Computed values

Calculations on RbAuF6 (space group R-3) with vdW-DF-C09 (remark: doubtful) yield an electron band mass of 5.60 m₀.
With r2SCAN+D3(BJ), we obtain for Al₂InN₅Sc₂ (space group R3m) an electron band mass of 0.51 m₀.
Calculations on AuO₆ScSr₂ (space group Fm3̄m) with vdW-DF3-opt1 (remark: doubtful) yield an electron band mass of 0.51 m₀.
Calculations on Cd₄S₂SeTe (space group I4̄2m) with r2SCAN+rVV10 yield an electron band mass of 0.11 m₀.
Calculations on Sc2AlN3 (space group P2/m) with r2SCAN yield an electron band mass of 0.28 m₀.
Calculations on Ga₂SSe₂TeZn (space group P1) with PBEsol+D3(BJ) yield an electron band mass of 0.15 m₀.
With mTASK, we obtain for FO₄Sc₂Tl (space group C2/m) an electron band mass of 0.39 m₀.
With PBEsol, we obtain for K3LuTa2O8 (space group P-3m1) an electron band mass of 0.53 m₀.
With LDA, we obtain for PbGe4S2Se3 (space group R3m) (remark: doubtful: the gap is so narrow that the bands may be inverted) an electron band mass of 0.16 m₀.
With PBEsol, we obtain for FH₂K₃ (space group I4/mmm) an electron band mass of 0.85 m₀.
With LDA, we obtain for AsCa₂LiNaP (space group Pmm2) (superlattice with a 1 + 1 repeat) (remark: doubtful) an electron band mass of 0.52 m₀.
With PBEsol+U, we obtain for lithium niobate-type magnesium titanium trioxide an electron band mass of 1.87 m₀.